Relaxed structures from a DFT study of the gas-phase protolysis MoBr4 + HCOOH → Mo(HCOO)Br3 + HBr

They can include metastable forms and fragments. Learned potentials proposed many of the starting structures.

A free molecule (3 Br, 1 C, 1 H, 1 Mo and 2 O atoms, triplet), relaxed in ωB97X-D3(BJ):
8
pbc="F F F"
Mo 0.39 -0.715 -0.344
Br 0.202 -3.069 -0.008
Br -0.123 -0.532 -2.648
Br 2.671 -0.351 0.167
O 0.032 1.545 -0.135
C -0.8 1.223 0.719
H -1.412 1.948 1.284
O -0.96 -0.048 0.964

A free molecule (3 Br, 1 C, 1 H, 1 Mo and 2 O atoms, singlet), relaxed in ωB97X-D3(BJ):
8
pbc="F F F"
Mo 0.392 -0.711 -0.345
Br 0.171 -3.055 0.012
Br -0.072 -0.527 -2.654
Br 2.677 -0.352 0.137
O 0.026 1.544 -0.127
C -0.807 1.217 0.724
H -1.422 1.938 1.29
O -0.965 -0.055 0.963

The reactants' complex (4 Br, 1 C, 2 H, 1 Mo and 2 O atoms, triplet), relaxed in ωB97X-D3(BJ):
10
pbc="F F F"
Mo 0.59 -0.533 -1.185
Br -0.267 -2.283 0.244
Br -1.023 0.97 -2.087
Br 2.883 0.069 -1.093
Br 0.751 -1.936 -3.122
O 0.459 0.836 0.599
C -0.358 1.071 1.476
H -0.277 1.977 2.1
O -1.39 0.333 1.793
H -1.367 -0.505 1.275
